DFT results

* AlCp adsorbed on Al/Ru-terminated RuAl(110): rev-vdW-DF2 (remark: an adsorbate's ring lies on the surface, and has nearly left its metal) shortest bond from adsorbate Al to surface Ru 2.46 Å, shortest bond from adsorbate Al to surface Al 2.57 Å, shortest bond from adsorbate C to surface Ru 2.23 Å, Al-C bond length within the adsorbate 2.08 Å, longest C-C bond length within the adsorbate 1.53 Å